First-principles data

CoGe2 (C2/m), (100) surface, 7.2 Å film | HISS | calculated band gap: 0.0 eV; vs experimental value: bulk CoGe2 (phase not stated): band gap = 0 eV (metallic, no gap)